With r2SCAN meta-GGA, we obtain for ReBa₂LiN₄ [P2₁/m, monoclinic] a r.m.s. amplitude of vibration of lithium parallel to the a axis at 298 K of 0.122 angstrom, an rms displacement u_rms of Li along [010] at T = 298 K of 0.094 angstrom, an rms displacement of Li along c at 298 K of 0.147 angstrom, a r.m.s. amplitude of vibration of barium parallel to the a axis at 298 K of 0.090 angstrom, an rms displacement u_rms of Ba along [010] at T = 298 K of 0.098 angstrom and an rms displacement of Ba along c at 298 K of 0.088 angstrom.
Calculations on TiZrPb₂O₆ [P4mm, tetragonal] with r2SCAN meta-GGA yield an rms displacement of Pb along c at 298 K of 0.088 angstrom, an rms thermal displacement of Pb atoms normal to the c axis at 298 K of 0.125 angstrom, an rms displacement of Zr along c at 298 K of 0.070 angstrom, an rms thermal displacement of Zr atoms normal to the c axis at 298 K of 0.063 angstrom, an rms displacement of Ti along c at 298 K of 0.082 angstrom and an rms thermal displacement of Ti atoms normal to the c axis at 298 K of 0.067 angstrom.
Calculations on U₃MnRb₂O₁₁ [R3̄c, rhombohedral] with r2SCAN+U yield an rms displacement of Rb along c at 298 K of 0.103 angstrom, an rms thermal displacement of Rb atoms normal to the c axis at 298 K of 0.107 angstrom, an rms displacement of Mn along c at 298 K of 0.081 angstrom, an rms thermal displacement of Mn atoms normal to the c axis at 298 K of 0.090 angstrom, an rms displacement of U along c at 298 K of 0.066 angstrom and an rms thermal displacement of U atoms normal to the c axis at 298 K of 0.063 angstrom.
Calculations on ScYO₃ [Ibca, orthorhombic] with r2SCAN meta-GGA yield a r.m.s. amplitude of vibration of yttrium parallel to the a axis at 298 K of 0.061 angstrom, an rms displacement u_rms of Y along [010] at T = 298 K of 0.060 angstrom, an rms displacement of Y along c at 298 K of 0.062 angstrom, a r.m.s. amplitude of vibration of scandium parallel to the a axis at 298 K of 0.067 angstrom, an rms displacement u_rms of Sc along [010] at T = 298 K of 0.066 angstrom and an rms displacement of Sc along c at 298 K of 0.063 angstrom.
With r2SCAN+rVV10, we obtain for Ta₃SBr₇ [Cm, monoclinic] a r.m.s. amplitude of vibration of bromine parallel to the a axis at 298 K of 0.097 angstrom, an rms displacement u_rms of Br along [010] at T = 298 K of 0.097 angstrom and an rms displacement of Br along c at 298 K of 0.107 angstrom.
Calculations on In₂Ba₂O₅ [C2/m, monoclinic] with r2SCAN meta-GGA yield a r.m.s. amplitude of vibration of barium parallel to the a axis at 298 K of 0.094 angstrom, an rms displacement u_rms of Ba along [010] at T = 298 K of 0.095 angstrom, an rms displacement of Ba along c at 298 K of 0.101 angstrom, a r.m.s. amplitude of vibration of indium parallel to the a axis at 298 K of 0.072 angstrom, an rms displacement u_rms of In along [010] at T = 298 K of 0.070 angstrom and an rms displacement of In along c at 298 K of 0.086 angstrom.
With r2SCAN meta-GGA, we obtain for UTiNb2O10 [Fddd] a r.m.s. amplitude of vibration of niobium parallel to the a axis at 298 K of 0.061 angstrom, an rms displacement u_rms of Nb along [010] at T = 298 K of 0.062 angstrom, an rms displacement of Nb along c at 298 K of 0.087 angstrom, a r.m.s. amplitude of vibration of oxygen parallel to the a axis at 298 K of 0.100 angstrom, an rms displacement u_rms of O along [010] at T = 298 K of 0.102 angstrom and an rms displacement of O along c at 298 K of 0.120 angstrom.
With r2SCAN+rVV10, we obtain for Sr₃AsP [P2₁/c, monoclinic] a r.m.s. amplitude of vibration of strontium parallel to the a axis at 298 K of 0.105 angstrom, an rms displacement u_rms of Sr along [010] at T = 298 K of 0.115 angstrom, an rms displacement of Sr along c at 298 K of 0.115 angstrom, a r.m.s. amplitude of vibration of arsenic parallel to the a axis at 298 K of 0.099 angstrom, an rms displacement u_rms of As along [010] at T = 298 K of 0.112 angstrom and an rms displacement of As along c at 298 K of 0.109 angstrom.
Calculations on InSrF₅ [C2/c, monoclinic] with r2SCAN meta-GGA yield a r.m.s. amplitude of vibration of fluorine parallel to the a axis at 298 K of 0.098 angstrom, an rms displacement u_rms of F along [010] at T = 298 K of 0.101 angstrom and an rms displacement of F along c at 298 K of 0.107 angstrom.
With r2SCAN meta-GGA, we obtain for Sn₂RuNiTa₂ [I4̄2d, tetragonal] an rms displacement of Sn along c at 298 K of 0.063 angstrom and an rms thermal displacement of Sn atoms normal to the c axis at 298 K of 0.063 angstrom.
Calculations on CoCa₆N₅ [P6₃/mcm, hexagonal] with r2SCAN meta-GGA yield an rms displacement of Ca along c at 298 K of 0.087 angstrom, an rms thermal displacement of Ca atoms normal to the c axis at 298 K of 0.089 angstrom, an rms displacement of Co along c at 298 K of 0.086 angstrom, an rms thermal displacement of Co atoms normal to the c axis at 298 K of 0.068 angstrom, an rms displacement of N along c at 298 K of 0.105 angstrom and an rms thermal displacement of N atoms normal to the c axis at 298 K of 0.088 angstrom.
With r2SCAN meta-GGA, we obtain for Ba6Ru2ON6 [R-3] an rms displacement of Ba along c at 298 K of 0.120 angstrom, an rms thermal displacement of Ba atoms normal to the c axis at 298 K of 0.102 angstrom, an rms displacement of Ru along c at 298 K of 0.096 angstrom, an rms thermal displacement of Ru atoms normal to the c axis at 298 K of 0.081 angstrom, an rms displacement of O along c at 298 K of 0.113 angstrom and an rms thermal displacement of O atoms normal to the c axis at 298 K of 0.102 angstrom.
With r2SCAN meta-GGA, we obtain for SrMoO4 [P21/c] a r.m.s. amplitude of vibration of oxygen parallel to the a axis at 298 K of 0.137 angstrom, an rms displacement u_rms of O along [010] at T = 298 K of 0.133 angstrom and an rms displacement of O along c at 298 K of 0.133 angstrom.
With r2SCAN+rVV10, we obtain for Zn₂MgTe₃ [Cc, monoclinic] a r.m.s. amplitude of vibration of tellurium parallel to the a axis at 298 K of 0.114 angstrom, an rms displacement u_rms of Te along [010] at T = 298 K of 0.113 angstrom and an rms displacement of Te along c at 298 K of 0.117 angstrom.
Calculations on Ca₄Sb₂Te [I4̄2d, tetragonal] with r2SCAN+rVV10 yield an rms displacement of Ca along c at 298 K of 0.110 angstrom, an rms thermal displacement of Ca atoms normal to the c axis at 298 K of 0.109 angstrom, an rms displacement of Sb along c at 298 K of 0.093 angstrom, an rms thermal displacement of Sb atoms normal to the c axis at 298 K of 0.096 angstrom, an rms displacement of Te along c at 298 K of 0.109 angstrom and an rms thermal displacement of Te atoms normal to the c axis at 298 K of 0.099 angstrom.
With r2SCAN meta-GGA, we obtain for edgarbaileyite (Hg₆Si₂O₇) a r.m.s. amplitude of vibration of mercury parallel to the a axis at 298 K of 0.088 angstrom, an rms displacement u_rms of Hg along [010] at T = 298 K of 0.149 angstrom, an rms displacement of Hg along c at 298 K of 0.137 angstrom, a r.m.s. amplitude of vibration of silicon parallel to the a axis at 298 K of 0.068 angstrom, an rms displacement u_rms of Si along [010] at T = 298 K of 0.108 angstrom and an rms displacement of Si along c at 298 K of 0.103 angstrom.
Calculations on CdZnSi2P4 [I-4] with r2SCAN meta-GGA yield an rms displacement of P along c at 298 K of 0.083 angstrom and an rms thermal displacement of P atoms normal to the c axis at 298 K of 0.081 angstrom.
With r2SCAN+U, we obtain for pyrophanite (TiMnO₃) [R3̄, rhombohedral] an rms displacement of Mn along c at 298 K of 0.079 angstrom, an rms thermal displacement of Mn atoms normal to the c axis at 298 K of 0.077 angstrom, an rms displacement of Ti along c at 298 K of 0.067 angstrom, an rms thermal displacement of Ti atoms normal to the c axis at 298 K of 0.064 angstrom, an rms displacement of O along c at 298 K of 0.080 angstrom and an rms thermal displacement of O atoms normal to the c axis at 298 K of 0.074 angstrom.
Calculations on LuCsS₂ [R3̄m, rhombohedral] with r2SCAN+rVV10 yield an rms displacement of Cs along c at 298 K of 0.112 angstrom, an rms thermal displacement of Cs atoms normal to the c axis at 298 K of 0.124 angstrom, an rms displacement of Lu along c at 298 K of 0.088 angstrom, an rms thermal displacement of Lu atoms normal to the c axis at 298 K of 0.082 angstrom, an rms displacement of S along c at 298 K of 0.089 angstrom and an rms thermal displacement of S atoms normal to the c axis at 298 K of 0.089 angstrom.
Calculations on La4Cu4O4Se3S [P4mm] with r2SCAN meta-GGA yield an rms displacement of Se along c at 298 K of 0.098 angstrom, an rms thermal displacement of Se atoms normal to the c axis at 298 K of 0.094 angstrom, an rms displacement of S along c at 298 K of 0.096 angstrom and an rms thermal displacement of S atoms normal to the c axis at 298 K of 0.102 angstrom.
Calculations on gamma-BiB₃O₆ [P2₁/c, monoclinic] with r2SCAN meta-GGA yield a r.m.s. amplitude of vibration of bismuth parallel to the a axis at 298 K of 0.071 angstrom, an rms displacement u_rms of Bi along [010] at T = 298 K of 0.082 angstrom, an rms displacement of Bi along c at 298 K of 0.079 angstrom, a r.m.s. amplitude of vibration of boron parallel to the a axis at 298 K of 0.058 angstrom, an rms displacement u_rms of B along [010] at T = 298 K of 0.061 angstrom and an rms displacement of B along c at 298 K of 0.062 angstrom.
Calculations on CrEr₃S₆ [Pnnm, orthorhombic] with r2SCAN meta-GGA yield a r.m.s. amplitude of vibration of sulfur parallel to the a axis at 298 K of 0.080 angstrom, an rms displacement u_rms of S along [010] at T = 298 K of 0.077 angstrom and an rms displacement of S along c at 298 K of 0.076 angstrom.
Calculations on Ba3Sc2Bi4 [C2/m] with r2SCAN+rVV10 yield a r.m.s. amplitude of vibration of barium parallel to the a axis at 298 K of 0.126 angstrom, an rms displacement u_rms of Ba along [010] at T = 298 K of 0.124 angstrom, an rms displacement of Ba along c at 298 K of 0.131 angstrom, a r.m.s. amplitude of vibration of scandium parallel to the a axis at 298 K of 0.114 angstrom, an rms displacement u_rms of Sc along [010] at T = 298 K of 0.115 angstrom and an rms displacement of Sc along c at 298 K of 0.127 angstrom.
Calculations on Ca4IrO6 [R-3c] with r2SCAN meta-GGA yield an rms displacement of Ca along c at 298 K of 0.075 angstrom, an rms thermal displacement of Ca atoms normal to the c axis at 298 K of 0.085 angstrom, an rms displacement of Ir along c at 298 K of 0.051 angstrom, an rms thermal displacement of Ir atoms normal to the c axis at 298 K of 0.061 angstrom, an rms displacement of O along c at 298 K of 0.077 angstrom and an rms thermal displacement of O atoms normal to the c axis at 298 K of 0.093 angstrom.